First-principles data

beta-indium(II) selenide in P63/mmc was studied in r²SCAN + spin-orbit coupling (remark: The undoped crystal's own electrons and holes change the coefficient by 10 μV/K or more up to 10¹⁸ per cm³ at 900 K, and the second set's often at heavier doping and lower temperature too. Those values hang on the gap, and on giving electrons and holes the same relaxation time. r2SCAN usually makes a gap too narrow. HSE06 gives these bands a gap of 1.18 eV), where its Seebeck coefficient at zero doping and 600 K with 1/τ(E) ∝ DOS(E) equals -712 μV K⁻¹ and its Seebeck coefficient at zero doping and 900 K with 1/τ(E) ∝ DOS(E) equals -484 μV K⁻¹.